Simulation summary

compound	space group	method	energy of mixing ΔE_mix (reference states: Zr₃SiO₈ and Hf₃SiO₈, both in space group P4̄3m) [meV per atom]
Hf3Zr3Si2O16	F222	DFT (r2SCAN)	0.818